Formula	Symmetry	Method	Formation energy [eV/atom]	experiment
TaV3O8	Immm	r2SCAN+U	-2.70	-
V2O5	P4/n	r2SCAN+rVV10	-2.47	V2O5 (Pmmn): formation enthalpy = -1600 kJ/mol (298 K)
Ca3AlGeTe2	R3m	r2SCAN+rVV10	-1.27	-
SrLaNiO4	I4mm	r²SCAN	-2.65	-
Y2SeS2	P-3m1	r²SCAN	-2.27	-
YNb5C6	C2/m	r²SCAN	-0.59	-
Sr(BrO3)2	P21	r²SCAN	-0.70	-
Ca2Ir3In	R-3m	r²SCAN	-0.45	-
BiGaO4	Cmmm	r²SCAN	-1.35	-
Co2AlGe2	P3m1	LDA	-0.43	-
SOF2	Pmn21	HSE06+D3	-1.59	-
AgHg2GaTe4	I-4	HSE06+D3	-0.24	-
GeSe2	I41/acd	HSE06+D3	-0.29	GeSe2 (phase not stated): formation enthalpy = -93.2 kJ/mol (298.15 K)
BaCuScTeS2	Cmcm	r²SCAN	-1.64	-
Pb2ZrO4	Ccce	HSE	-2.07	-
Ca3MgO	Pm-3m	r²SCAN	-1.24	-
Hf3TiPt4Sn4	P-43m	r²SCAN	-1.04	-
Rb2BrCl5	P21/m	r²SCAN	-1.23	-
LaMnB4	Cmmm	r²SCAN	-0.45	-
RbIn4As4	P-3m1	r²SCAN	-0.39	-
BiHg2TaO3F3	Pc	r2SCAN+rVV10	-2.17	-
Pt3Zn2Ga	Pmmm	optB86b-vdW	-0.57	-
Mg2SnN	Pbcm	r²SCAN	-0.57	-
ScHf3Os4	Im-3m	r²SCAN	-0.72	-
Ge3Se2I2	R-3m	r2SCAN+rVV10	-0.21	-
TaW2Si6	I4/mmm	r²SCAN	-0.34	-
ZnGeAs2	Pmc21	r2SCAN+rVV10	-0.19	ZnGeAs2 (I-42d): formation enthalpy = -73.2 kJ/mol
wurtzite NH4F	-	optB86b-vdW	-0.91	formation enthalpy = -463.96 kJ/mol, or -0.80144 eV/atom (solid, 298 K)
Ta4Rh2C	Fd-3m	r²SCAN	-0.58	-
Ag3Au5S4	R-3m	r²SCAN	-0.14	-
MgZn2S3	I-4m2	r2SCAN+rVV10	-1.18	-
BePt4S5	I-4m2	r²SCAN	-0.68	-